DFT results

At the WC level, SnSb [P6/mmm] shows a mean density of states in a window of roughly ±0.2 eV centred on EF of 0.525 states/eV per atom and an average Fermi velocity of 13.35 10⁵ m/s.